Q: What does HSE06 give for S substituting for O (site 1 of 14) in La2Si2O7 [P1] (1 in 28)?
A: The energy of substitution is 3.37 eV.

Q: What does PET-OMat-S (machine-learned potential) give for a Se dopant on a Pb site in galena (lead sulfide) [Fm3̄m] (1 in every 16 substituted)?
A: The energy of substitution is 2.59 eV.

Task: estimate the r²SCAN result for S substituting for O (4-fold site) in KNaGdTaO5 [P4/nmm] (1 in 20).
Answer: energy of substitution 3.22 eV

Task: estimate the PBEsol result for a Sn dopant on a Ga site (site 3 of 3) in monoclinic ordered In₀.₁₂₅Ga₀.₅Al₀.₃₇₅P [Pm] (1 in every 8 substituted) (remark: doubtful).
Answer: energy of substitution 1.54 eV

Task: estimate the r²SCAN result for a La dopant on a vanadium site in cubic VRh₃ [Pm3̄m] (1 in every 8 substituted).
Answer: energy of substitution 0.82 eV

Task: estimate the vdW-DF2 result for Ta substituting for Zr in Zr2Ti3VC6 [P4/mmm] (1 in 8) (remark: doubtful: it includes the strain energy of another functional's geometry).
Answer: energy of substitution -0.14 eV

Q: What does PET-OMat-S (machine-learned potential) give for a Pd dopant on a Co site in cubic VIrCoGa [F4̄3m] (1 in every 8 substituted)?
A: The energy of substitution is 0.20 eV.

Task: estimate the PET-OMAD-S (machine-learned potential) result for a Pb dopant on an In site in hexagonal Cu₅In [P6̄2m] (1 in every 6 substituted).
Answer: energy of substitution 0.85 eV

Q: What does r²SCAN give for Cu substituting for Zn in Mg3ZnO4 [P-43m] (1 in 4)?
A: The energy of substitution is 2.87 eV.

Q: What does r2SCAN+rVV10 give for a Tl dopant on an Al site in tetragonal YGaAl₂ [P4/mmm] (1 in every 16 substituted)?
A: The energy of substitution is 0.51 eV.

Q: What does PBEsol give for a Cd dopant on a vanadium site in L12 VIr₃ (1 in every 8 substituted)?
A: The energy of substitution is 2.61 eV.

Task: estimate the HSE06 result for a N dopant on an O site (site 6 of 6) in triclinic ordered SrHf₀.₇₅Zr₀.₂₅O₃ [P1̄] (1 in every 24 substituted).
Answer: energy of substitution 5.66 eV